Calculated properties

wet-etch step in which aqueous OH⁻ with N(CH3)4⁺ cleaves the Ge-Ge bond of GeH2(OH)-GeH3 (cluster model of Ge), with 3 extra water molecules treated explicitly, 1 mol L⁻¹ preassembled etchant, via an associative pathway / LC-ωPBE-D3(BJ)/SMD//B3LYP-D4 (remark: this method missed its lab check; the change with temperature is unreliable; ωB97M-V's barriers for Ge and SiGe are far above those from measured etch rates) / log10 of the Eyring rate per bond in s⁻¹ (80 °C, 1 mol/L of preassociated etchant) 0.0
ZrN (Fm-3m), Br migration by the interstitial mechanism, at rest Br takes a site of N and pushes that atom out / r²SCAN+rVV10 + harmonic transition-state theory on rescaled r²SCAN geometries and vibrations (remark: not checked against measurements; the small cell strains the interstitial, raising its energy; the small cell strains the saddle, raising its energy; most of the impurity would be trapped at vacancies, so a measured diffusivity would be lower) / log10 of the diffusivity in m²/s (100 °C) -46.0 / log10 of the diffusivity in m²/s (400 °C) -28.7 / log10 of the diffusivity in m²/s (800 °C) -20.7 / activation energy of diffusion (Arrhenius slope at 400 °C) 2.87 eV / log10 of the diffusion prefactor D0 in m²/s (400 °C) -7.2
an adlayer of AlCl on Al-terminated D023-ZrAl3(110), 1.47 nm² cell / r²SCAN+rVV10//rev-vdW-DF2 (remark: not checked against measurements) / mean adsorption energy per adsorbate (negative if bound) (0.7 per nm²) -2.24 eV / mean adsorption energy per adsorbate (negative if bound) (2.7 per nm²) -2.46 eV / mean adsorption energy per adsorbate (negative if bound) (4.1 per nm²) -2.46 eV / mean adsorption energy per adsorbate (negative if bound) (5.4 per nm²) -2.47 eV / mean adsorption energy per adsorbate (negative if bound) (6.8 per nm²) -2.41 eV / mean adsorption energy per adsorbate (negative if bound) (8.2 per nm²) -2.36 eV
m-ZrO2, complex formed by C at the O position and Si at the Zr position, ground-state configuration in each charge state / HSE06 (remark: not checked against measurements) / relaxation volume (charge -2, Fermi level at the valence band top) 7.5 Å³ / relaxation volume (charge -2, Fermi level at the conduction band bottom) 8.6 Å³ / slope of the formation energy with tensile biaxial strain in the (001) plane (charge -2, Fermi level at the valence band top) -48 meV/% / slope of the formation energy with tensile strain under uniaxial stress along [100] (charge -2, Fermi level at the valence band top) -97 meV/%
rhombohedral ordered PbZr0.5Ti0.5O3 (#160), Ir at the Ti position / DD-RSH-CAM (remark: spin-orbit coupling matters here, and is left out; less sure for a partly filled d or f shell; a charge may not be stable; an unsure finite-size correction) / transition level above valence band (+5/+3) 0.17 eV / transition level below conduction band (+5/+3) 4.24 eV
SiH3CH3* → CH3* + SiH3* on Si-terminated CoSi2(111) with 16.1 preadsorbed Si atoms/nm², supercell area of 1.12 nm² / rev-vdW-DF2 (remark: not checked against measurements) / reaction energy (each species adsorbed separately) -1.00 eV
reaction Ni(acac)2* → Ni(acac)* + acac* on Al/Ni-terminated NiAl(110) precovered with 1.8 CH3CH(CH2)CH3 per nm², 1.64 nm² cell, acac: acetylacetonate / r²SCAN+rVV10//rev-vdW-DF2 (remark: the same calculation in rev-vdW-DF2 missed its lab check on clean surfaces' barriers; the barrier may be far too high, as the top wasn't joined to the reactant; no saddle, as the path falls straight to the products) / energy of the proposed path's top above the adsorbed reactant 0.70 eV / energy of the proposed path's top relative to the gas-phase reactant -1.74 eV
Ga on Si's site near the interface of SiO2 on the polar faces of Al0.25Ga0.75N, 6.0 Å into the amorphous SiO2 from interface 1, the metal face, (0001), of Al0.25Ga0.75N against SiO2, at a site bonded to 4 O, Fermi level at the VBM of Al0.25Ga0.75N, against α-Ga and Si / HSE06 (remark: one site in one model; a hybrid's energy for a metal is a doubtful reference; not checked against measurements) / formation energy (charge +1) 5.44 eV / formation energy (charge 0) 5.72 eV
ordered Hf0.5Zr0.5O2 (#4), interstitial Cr, alloy with ordered site occupancies / DD-RSH-CAM / distance from the Cr atom to its nearest neighbour, O (charge -1) 1.95 Å / distance from the Cr atom to its nearest neighbour, O (charge -2) 1.99 Å
pristine molybdenum (110) substrate, intact adsorbed HNEt2, surface coverage 0.89 nm⁻² / r²SCAN on r²SCAN+rVV10 geometries / work function with the adsorbate 3.54 eV
amorphous In-Ga mixed oxide with a molar In-to-Ga ratio of 3:1, Ga atom (bonded to 5 O; 3.13 Å from the defect) at an O vacancy holding one H (charge -1; as H on metal; the missing O was bonded to 3 In and 1 Ga; nearest metals In at 1.9 Å, In at 2.0 Å, Ga at 2.1 Å, In at 2.7 Å and Ga at 3.7 Å) / r2SCAN (remark: not checked against measurements; a learned potential made the glass; it may ionize in a larger cell; metals trap two of the electrons, and in HSE06 such forms are almost never as stable as charge +1; without the cell's charged background, about 0.2 eV higher per unit of positive charge; with the core hole its sign may differ) / initial-state Ga 1s binding-energy shift (relative to its element's mean in the defect-free film) -0.37 eV / initial-state Ga 1s binding-energy shift (relative to the same atom without the defect) -0.02 eV
PtAl2 (Fm-3m), C trapped at a vacancy of Pt / r²SCAN+rVV10 on rescaled r²SCAN geometries (remark: not checked against measurements; the lowest interstitial has a host atom off its site, which may take a high barrier to reach; in the undisturbed crystal it would dissolve less, bind to vacancies more strongly and perhaps move faster) / log10 of the vacancies per host atom needed to trap half of the C (100 °C) -30.1 / log10 of the vacancies per host atom needed to trap half of the C (400 °C) -16.6 / log10 of the vacancies per host atom needed to trap half of the C (800 °C) -10.3